Simulation summary

crystal  symmetry  case  functional  remark  specific surface energy [J/m²]
(10-10) Ti₂Si surface  No. 194  3.8 Å thin film  HSEsol  doubtful: it includes the strain energy of another functional's geometry  2.65
Cu2SiSe3  Cmc21  (100) surface, 5.7 Å film  HSE06 hybrid DFT  -  0.16
(010) TaNb₂Mo₃ surface  No. 38  6.4 Å thin film  PET-OMAD-S (machine-learned potential)  -  3.20
(100) TiGeO₄ surface  No. 119  3.7 Å thin film  rigid-ion Morse (force field)  -  1.65